{"formula": "Cs6H4ClF", "sg": "C2/m", "xc": "PET-MAD-S 1.6 (machine-learned potential)", "Voigt–Reuss–Hill shear modulus [GPa]": 7.28, "polycrystalline Young's modulus (Hill) [GPa]": 17.75, "νH": 0.219, "aggregate compressional wave velocity VP [km/s]": 2.376, "polycrystalline transverse sound velocity [km/s]": 1.425, "Debye characteristic temperature from elastic data [K]": 146.3}
{"formula": "Ti4O5", "sg": "I4/m", "case": "-1% biaxial strain in the (001) plane", "xc": "GFN1-xTB (tight binding)", "DOS within ~0.2 eV of EF [states/eV per atom]": 2.202, "strain energy [meV atom⁻¹]": 0.480, "average in-plane normal stress (+ tensile, − compressive) [GPa]": -1.282}